formula & symmetry & theory & result \\
\hline
Fr$_{2}$PtSb & #38 & r2SCAN+rVV10 & mean Bader basin volume (Fr) 44.0 Å³; mean Bader basin volume (Pt) 33.1 Å³; mean Bader basin volume (Sb) 44.4 Å³ \\
SrCaS$_{2}$ & #194 & r2SCAN+rVV10 & mean Bader basin volume (Sr) 19.2 Å³; mean Bader basin volume (Ca) 13.4 Å³; mean Bader basin volume (S) 33.6 Å³ \\
La$_{4}$RhZn$_{3}$ & #123 & DFT (r2SCAN) & mean Bader basin volume (La) 24.4 Å³; mean Bader basin volume (Rh) 27.0 Å³; mean Bader basin volume (Zn) 26.7 Å³ \\
CsZn2PuBr8 & R-3 & r2SCAN+U & mean Bader basin volume (Cs) 42.0 Å³; mean Bader basin volume (Zn) 14.0 Å³; mean Bader basin volume (Pu) 21.8 Å³; mean Bader basin volume (Br) 39.7 Å³ \\
Rb$_{2}$CeO$_{3}$ & #12 & DFT (r2SCAN) & mean Bader basin volume (Rb) 24.6 Å³; mean Bader basin volume (Ce) 16.6 Å³; mean Bader basin volume (O) 16.4 Å³ \\
LaCu6Al6 & Immm & DFT (r2SCAN) & mean Bader basin volume (La) 20.6 Å³; mean Bader basin volume (Cu) 16.2 Å³; mean Bader basin volume (Al) 12.5 Å³ \\
Y2Fe9Al8 & R-3m & DFT (r2SCAN) & mean Bader basin volume (Y) 14.8 Å³; mean Bader basin volume (Fe) 17.7 Å³; mean Bader basin volume (Al) 11.1 Å³ \\
Ni$_{7}$PdSi$_{8}$ & #2 & DFT (r2SCAN) & mean Bader basin volume (Ni) 12.1 Å³; mean Bader basin volume (Pd) 16.5 Å³; mean Bader basin volume (Si) 11.9 Å³ \\
V5Mo4Cr2 & P-1 & DFT (r2SCAN) & mean Bader basin volume (V) 12.0 Å³; mean Bader basin volume (Mo) 16.8 Å³; mean Bader basin volume (Cr) 13.3 Å³ \\
CuZn(OH)$_{3}$Cl & #11 & r2SCAN+U+rVV10 & mean Bader basin volume (Cu) 9.6 Å³; mean Bader basin volume (Zn) 9.4 Å³; mean Bader basin volume (O) 13.8 Å³; mean Bader basin volume (H) 2.7 Å³; mean Bader basin volume (Cl) 28.9 Å³ \\
lithium hydrosulfide & #26 & DFT (r2SCAN) & mean Bader basin volume (Li) 3.8 Å³; mean Bader basin volume (H) 7.0 Å³; mean Bader basin volume (S) 36.3 Å³ \\
Y$_{10}$Ga$_{3}$Si$_{3}$ & #189 & DFT (r2SCAN) & mean Bader basin volume (Y) 19.5 Å³; mean Bader basin volume (Ga) 35.5 Å³; mean Bader basin volume (Si) 35.9 Å³ \\
Ca$_{3}$BiO$_{3}$Cl$_{3}$ & #62 & DFT (r2SCAN) & mean Bader basin volume (Ca) 13.0 Å³; mean Bader basin volume (Bi) 23.6 Å³; mean Bader basin volume (O) 15.7 Å³; mean Bader basin volume (Cl) 29.8 Å³ \\
molybdenum diarsenide & #12 & DFT (r2SCAN) & mean Bader basin volume (Mo) 14.2 Å³; mean Bader basin volume (As) 18.3 Å³ \\
Ca$_{2}$FeGe$_{2}$ & #12 & DFT (r2SCAN) & mean Bader basin volume (Ca) 14.6 Å³; mean Bader basin volume (Fe) 17.8 Å³; mean Bader basin volume (Ge) 30.6 Å³ \\
CaIn$_{2}$Ge & #123 & DFT (r2SCAN) & mean Bader basin volume (Ca) 13.9 Å³; mean Bader basin volume (In) 26.5 Å³; mean Bader basin volume (Ge) 28.5 Å³ \\